Computed values

Formula	Case	Theory	Remark	Result
β-Si3N4(0001) with 6.0 NH2 and 6.0 NH per nm²	N atom (in C7H13N2Zr; bonded to 2 C and Zr; accepting an H bond from N) of the adsorbed product of the step N-Zr(C5H5)(NMe2)2* + NH3 → N-Zr(C5H5)(NH2)(NMe2)* + HNMe2 (earlier: ZrCp(NMe2)3 binds at N-H and loses NMe2 as HNMe2), coverage 0.67 per nm²	r2SCAN ΔSCF on r2SCAN+rVV10 geometries	its lab check passed, but had no case like this; the product may have lower forms	EB(N 1s) (adsorbate-free surface E_vac = 0, calibrated to one experimental line) 401.76 eV; N 1s BE shift from the substrate signal 1.34 eV; initial-state contribution to the substrate-referenced nitrogen 1s binding-energy shift 1.07 eV; final-state (screening) contribution to the N 1s binding energy shift from the substrate line 0.27 eV
α-cristobalite SiO2(101) with 4.9 single silanols per nm²	N atom (in C12H34N4Zr; bonded to H, 2 C and Zr; donating an H bond to O) of reacted Zr(NEtMe)4 (turned into C12H34N4Zr (with H2 from the slab, on O)), coverage 0.61 per nm²	HSE06 ΔSCF on r2SCAN+rVV10 geometries	its lab check passed, but had no case like this; other products may be lower	EB(N 1s) (adsorbate-free surface E_vac = 0, calibrated to one experimental line) 405.02 eV